Formula, Case, Method, Remark, Binding energy relative to an isolated Br atom (positive if bound) with the Fermi level at the valence band maximum of GaN [eV]
"dangling bond on a Si atom bonded to three N, with Br added, near the interface of Si3N4 on the polar orientations of GaN", "1.0 Å into the amorphous Si3N4 from interface 2, the N face, (000-1), of GaN against Si3N4", HSE06, "one site in one model; the site was built around H, so may be tight; a lower structure may be missing; the passivant doesn't stay bonded at the defect; the defect moves or rebonds away from this site; a nearby site is lower; a lower state of another sort isn't counted; its rebonding leaves an atom further out short of a bond; not checked against measurements", 2.18